Calculated properties

| compound | space group | case | theory | remark | result |
|---|---|---|---|---|---|
| GaIn$_2$N$_3$ | P31m | neutral $\mathrm{Va_{In}}$ center (site 2 of 2), 36-atom cell | PBEsol | doubtful: the moment doesn't fit the electron count, so bands are partly filled on this k-mesh | M$_{tot}$ per cell 2.847 μ_B; max. atomic spin moment m$_s$ 0.373 μ_B |
| L12 Fe$_3$Ge | - | $\mathrm{Sb_{Ge}}$ center, 1 in 8 | LDA | doubtful | M$_{tot}$ per cell 49.26 μ_B |
| nickel chloride (NiCl$_2$) | P6$_3$mc | $\mathrm{S_{Cl}}$ center (site 2 of 2), 1 in 16 | r²SCAN+rVV10 | - | M$_{tot}$ per cell 15 μ_B; max. atomic spin moment m$_s$ 1.592 μ_B |
| ordered In$_{0.875}$Ga$_{0.125}$As$_{0.125}$Sb$_{0.875}$ | Cm | neutral $\mathrm{As_{In}}$ center (site 7 of 7), 48-atom cell | LC-ωPBE | doubtful | M$_{tot}$ per cell 0.500 μ_B; max. atomic spin moment m$_s$ 0.109 μ_B |
| TiSiC2 | P3m1 | B substituting for Si, 1 in 9 | PBEsol | doubtful: the moment doesn't fit the electron count, so bands are partly filled on this k-mesh | M$_{tot}$ per cell 0.513 μ_B; max. atomic spin moment m$_s$ 0.028 μ_B |
| CdGa$_2$Se$_2$Te$_2$ | P1 | neutral $\mathrm{Va_{Ga}}$ center (site 2 of 2), 35-atom cell | PBEsol | - | M$_{tot}$ per cell 1 μ_B; max. atomic spin moment m$_s$ 0.252 μ_B |
| ThSe2Cl2 | C2/m | O substituting for Cl, 1 in 12 | r²SCAN+D3(BJ) | - | M$_{tot}$ per cell 1 μ_B; max. atomic spin moment m$_s$ 0.091 μ_B |
| In4Al2P3As3 | P3m1 | neutral In-on-P antisite (site 1 of 3), 48-atom cell | PBEsol | doubtful | M$_{tot}$ per cell 0.213 μ_B; max. atomic spin moment m$_s$ 0.025 μ_B |
| BBaF$_5$ | Pmn2$_1$ | $\mathrm{Ge_{B}}$ center, 1 in 4 | PBEsol | - | M$_{tot}$ per cell 1 μ_B; max. atomic spin moment m$_s$ 0.195 μ_B |
| O$_8$SiZr$_3$ | I$\bar{4}$2m | $\mathrm{N_{O}}$ center (4-fold site), 1 in 32 | PBEsol | - | M$_{tot}$ per cell 1 μ_B; max. atomic spin moment m$_s$ 0.482 μ_B |
| LaMgNO | Pca2$_1$ | $\mathrm{Sb_{Mg}}$ center, 1 in 8 | r²SCAN+D3(BJ) | - | M$_{tot}$ per cell 1 μ_B; max. atomic spin moment m$_s$ 0.068 μ_B |
| ordered Mg$_{0.25}$Zn$_{0.75}$S | I$\bar{4}$2m | $\mathrm{Au_{Mg}}$ center, 1 in 4 | HSE06 | doubtful | M$_{tot}$ per cell 1 μ_B |
| Co5Ni4 | I4/mmm | Au substituting for Co (next to 8 Co and 4 Ni), 1 in 15 | PBEsol | doubtful | M$_{tot}$ per cell 29.94 μ_B |
| cubic indium nitride | - | $\mathrm{Cr_{In}}$ center, 1 in 16 | PBEsol+SOC | doubtful: the moment doesn't fit the electron count, so bands are partly filled on this k-mesh | M$_{tot}$ per cell 2.036 μ_B; max. atomic spin moment m$_s$ 1.849 μ_B; maximum on-site orbital magnetic moment (absolute value) 0.036 μ_B |
| wurtzite MgSe | P63mc | Sn substituting for Se, 1 in 24 | r2SCAN | - | M$_{tot}$ per cell 2 μ_B; max. atomic spin moment m$_s$ 0.584 μ_B |
| AuBiCs$_2$ | Cmcm | $\mathrm{Te_{Bi}}$ center, 1 in 8 | LDA | doubtful | M$_{tot}$ per cell 0.001 μ_B; max. atomic spin moment m$_s$ 0.000 μ_B |
| chalcopyrite CuGaS2 | I-42d | Sn substituting for Ga, 1 in 8 | optB86b-vdW | doubtful | M$_{tot}$ per cell 0.109 μ_B; max. atomic spin moment m$_s$ 0.019 μ_B |
| KFeSe2 | C2/c | Mn substituting for Fe, 1 in 8 | LDA | - | M$_{tot}$ per cell 0.920 μ_B; max. atomic spin moment m$_s$ 3.377 μ_B |
| BaO$_6$W$_2$ | C2/m | substitutional vanadium impurity at the W site, 1 in 8 | optB88-vdW | - | M$_{tot}$ per cell 1 μ_B; max. atomic spin moment m$_s$ 0.810 μ_B |
| ordered ScOCl$_{0.5}$Br$_{0.5}$ | - | $\mathrm{Te_{Br}}$ center in a sheet, 1 in 4 | MS-PBEl | - | M$_{tot}$ per cell 1 μ_B; max. atomic spin moment m$_s$ 0.452 μ_B |
| AgInS$_5$Zn$_3$ | P1 | $\mathrm{Bi_{S}}$ center (site 2 of 10), 1 in 20 | PBEsol | - | M$_{tot}$ per cell 1 μ_B; max. atomic spin moment m$_s$ 0.214 μ_B |
| BrPZn$_2$ | P$\bar{4}$m2 | neutral $\mathrm{Va_{Br}}$ center, 32-atom cell | PBEsol | - | M$_{tot}$ per cell 0.926 μ_B; max. atomic spin moment m$_s$ 0.024 μ_B |
| La3YSc2O9 | Cm | neutral Sc vacancy (4-fold site), 45-atom cell | r²SCAN+rVV10 | - | M$_{tot}$ per cell 1 μ_B; max. atomic spin moment m$_s$ 0.567 μ_B |
| C$_2$CdNiO$_6$ | R$\bar{3}$ | $\mathrm{Li_{Ni}}$ center, 1 in 7 | HSE06 | - | M$_{tot}$ per cell 11 μ_B; max. atomic spin moment m$_s$ 1.727 μ_B |